Computed values

formula  space group  functional  wavelength of the dip in reflectivity [nm]  dip reflectivity R_dip [%]
yttrium cobalt aluminum silicide (Y2CoAl4Si2)  I4/mmm, #139  DFT (r2SCAN)  480  42
intermetallic NbRe  Pm-3m, #221  DFT (r2SCAN)  480  51